First-principles data

compound & case & theory & remark & result \\
\hline
a free-standing (001) film of 2 cation layers cut from tetragonal (P42/nmc) HfO2 & indexed on a 3.6 × 3.6 × 5.2 Å cell, with 2 H2O taken up on each face per 25 Å² cell & PBEsol on r²SCAN+rVV10 geometries & not checked against measurements; the film left that phase as it relaxed, and what it became depends on the search & surface excess energy per unit area relative to the parent crystal and gaseous H$_2$O at 0 K, averaged over both sides -0.285 J m⁻²; E$_{form}$ from bulk monoclinic P21/c and free molecular H$_2$O at 0 K -90.9 meV per cation \\
unsupported 3-cation-layer Hf$_{0.5}$Zr$_{0.5}$O$_2$ (201) slab cleaved from the antipolar Pbca phase & indexed on a 10.0 × 5.2 × 5.1 Å cell, Hf and Zr in alternate planes, bare & r²SCAN+rVV10 & not checked against measurements; the film left that phase as it relaxed, and what it became depends on the search & slab energy in excess of the bulk crystal divided by the total area of both surfaces 1.698 J m⁻²; energy measured from that of the bulk P21/c monoclinic structure 1339.7 meV per cation; abs(E$_{vac}$(top face) − E$_{vac}$(bottom face)) 0.04 eV \\
free-standing (001) slab of tetragonal (P42/nmc) ZrO$_2$ with 6 cation layers & indexed on a 3.6 × 3.6 × 5.2 Å cell, with 1 NH3 taken up on each face per 26 Å² cell & LDA on r²SCAN+rVV10 geometries & not checked against measurements; the film left that phase as it relaxed, and what it became depends on the search & surface excess energy per unit area relative to the parent crystal and gaseous NH$_3$ at 0 K, averaged over both sides 0.655 J m⁻²; E$_{form}$ from bulk monoclinic P21/c and free molecular NH$_3$ at 0 K 230.8 meV per cation; adsorption energy per NH$_3$ relative to the bare film (negative if favorable) -1.628 eV \\
free-standing β-Ga$_2$O$_3$ (001) slab (C2/m phase) with 2 cation layers & indexed on a 12.2 × 3.0 × 5.8 Å cell, bare & r²SCAN on r²SCAN+rVV10 geometries & not checked against measurements; the film left that phase as it relaxed, and what it became depends on the search & slab energy in excess of the bulk crystal divided by the total area of both surfaces 0.943 J m⁻²; energy relative to the bulk β (C2/m) phase 547.9 meV per cation; abs(E$_{vac}$(top face) − E$_{vac}$(bottom face)) 0.00 eV \\